crystal, space group, case, theory, remark, calculated band gap [eV], experimental value
K₄MnCl₆, "Im3̄m, No. 229", -, r²SCAN+U+rVV10, -, 4.13, -
Ba₃CdS₄, "I4̄3m, No. 217", -, HSEsol, -, 3.10, -
RbBO₂, "Cmc2₁, No. 36", -, hybrid DFT (HSE06), -, 5.75, -
PrMo2Si2C, P4/mmm, -, DFT (r2SCAN), 4f levels left out, 0.00, -
TmBiO₃, "R3̄, No. 148", -, hybrid DFT (HSE06), 4f levels left out, 4.29, -
Cs₆Cd₂O₅, "C2/m, No. 12", -, hybrid DFT (HSE06), -, 2.65, -
MgCrN2, I-42d, -, DFT (PBE), -, 0.00, -
Rb2TaNbO6, Pmm2, -, DFT (r2SCAN), -, 2.41, -
Ba₂ClF₃, "P4/nmm, No. 129", -, DFT (r2SCAN), -, 6.29, -
SmCuS2, P21/c, -, hybrid DFT (HSE06), 4f levels left out, 2.10, -
HgZnSiTe4, I-4, -, DFT (r2SCAN), -, 1.05, -
LaZnNS, "P6₃mc, No. 186", -, hybrid DFT (HSE06), -, 3.00, -
GeP2, Pbam, start: r²SCAN, GW (G0W0@r²SCAN), -, 2.03, -
Ni₅Fe₄S₈, "F4̄3m, No. 216", -, DFT (r2SCAN), -, 0.00, -
BaMn₂ThO₆, "P4/mmm, No. 123", -, DFT (r2SCAN), -, 0.00, -
B2 KCl, Pm-3m, -, hybrid DFT (HSE06), -, 6.52, "KCl (rocksalt, Fm-3m): band gap = 8.4 eV"
CsBe₂F₅, "P4₁32, No. 213", -, r²SCAN0, -, 10.85, -
CsRbH2, R-3m, -, evGW0, -, 5.29, -
K₂SnF₆, "P3̄m1, No. 164", -, DD-r²SCANH with spin-orbit coupling, -, 11.83, -
LiBe2(BO3)F2, P21, -, hybrid DFT (HSE06), -, 8.48, -
Rb2CoO3, C2/m, -, r²SCAN+U, -, 1.79, -
RbCr₄O₈, "I4/m, No. 87", -, r²SCAN+U, -, 0.00, -
Ni₂SeI, "Pmmn, No. 59", -, hybrid DFT (HSE06), -, 0.00, -
LuIr3, P63/mmc, -, DFT (PBE), -, 0.00, "LuIr3 (phase not stated): band gap = 0 eV (a metal, no gap)"
BaPbP₂S₆, "Pc, No. 7", -, hybrid DFT (HSE06), -, 3.24, -
CsMoP₂S₇, "C2, No. 5", -, DFT (r2SCAN), -, 1.28, -
KY₂BiS₆, "Cm, No. 8", -, HSE06+D3, -, 2.74, -
Cs₂PbO₂, "P1̄, No. 2", -, hybrid DFT (HSE06), -, 2.70, -
Hg₂SnF₆, "R3̄, No. 148", -, hybrid DFT (HSE06), -, 3.73, -
Li2ZnCl4, I-42m, -, hybrid DFT (HSE06), -, 6.41, -
ThNi5H6, P3m1, -, DFT (r2SCAN), -, 0.00, -
fergusonite ErNbO₄, -, -, DFT (r2SCAN), 4f levels left out, 4.13, -